Computed values

When rhombohedral VTaC2 [R-3m] (+0.5% biaxial strain in the (0001) plane) is calculated with DFT-PBE, the cell volume per atom is 10.2 Å³ per atom.
We ran HSE03 on a 2D form of InSbSeTe2 and found that its calculated E_g (direct) is 1.020 eV.